DFT results

GGA-PBEsol gives RhCo5Ni2 [#59] a magnetization M of 1.33 μB/atom.
GGA-PBEsol gives a neutral Al vacancy (V_Al) (9-fold site) in RhAl5 [#140] (Al-rich limit, 48-atom supercell) an E_form of 1.54 eV.
r²SCAN gives neutral antisite Rh on the W sublattice (Rh_W) (site 3 of 3) in W3Rh5 [#38] (Rh-rich limit, 32-atom supercell) an E_form of -0.57 eV.
r²SCAN predicts that a (100) film of MgAg2Cu (about 10 Å thick ({110} on the underlying tetragonal axes), with Pd for the outermost Ag) has an electron work function of 4.11 eV.
vdW-DF2 gives Zr2N2O(101) [#139] (11.3 Å thick layer) an electron affinity (EA) of 3.17 eV.
r²SCAN predicts that Te on the S site (Te_S) (site 6 of 6) in TaWS3Se [#6] (on 1 of 12 sublattice sites) (remark: doubtful: the cells may differ in a second way, such as a distortion that only some of them made, so their differences needn't come from the stated change) has a density of states within about 0.4 eV of the Fermi energy of 0.395 states/eV per atom.
vdW-DF-cx gives a neutral Br interstitial (Br_i) in Ba4PtPdBr2 [#10] (calculated in a cell of 32 atoms) a density of states within about 0.4 eV of the Fermi energy of 0.490 states/eV per atom.
GGA-PBEsol gives Pt substituting for Ir in Mg3TaIr4 [P4/mmm] (1 in 16) a lattice parameter a of 4.376 angstrom, a unit-cell edge length c of 6.232 angstrom, a mean distance between the dopant and its 8 nearest neighbours of 2.703 angstrom and a relative change in volume per atom of 0.277 %.
GGA-PBEsol predicts that a neutral Ti vacancy (V_Ti) (7-fold site) in Zr3Ti4NiSi8 [#6] (32-atom cell, chemical potentials of the pure elements) has an E_form of 3.59 eV.
MACE-MPA-0+D3(BJ) (machine-learned potential) gives Si on the Zn site (Si_Zn) in hexagonal ZnTiO3 (on 1 of 8 sublattice sites) a substitutional energy of -1.57 eV.
r²SCAN predicts that CoCrAs2(100) [#31] (10.4 Å thick layer) has a magnetization M of 0.85 μB/atom.
GGA-PBEsol predicts that NbCo2Ni(0001) [#166] (12.3 Å thick layer) has a magnetization M of 0.26 μB/atom.
r²SCAN predicts that Fe7Co [P-6m2] (remark: without LO-TO splitting) has an ω_max(Γ) of 339 cm^-1.
HLE16 predicts that the (010) surface of MgHg2SSe2 [Cmc21] (7.3 Å film) has an IP of 7.27 eV.
GGA-PBEsol predicts that CrPd3Au(001) [#15] (9.0 Å thick layer) (remark: not the ground state) has a density of states within about 0.2 eV of the Fermi energy of 1.121 states/eV per atom, a spin polarization P close to the Fermi level of 59.60 % and a maximum site-projected spin moment of 3.450 μ_B.
r²SCAN predicts that Zn on the Al site (Zn_Al) in Cs2Al2P2O9 [#2] (on 1 of 4 sublattice sites) has a total spin magnetic moment of the cell of 1 μ_B and a maximum site-projected spin moment of 0.269 μ_B.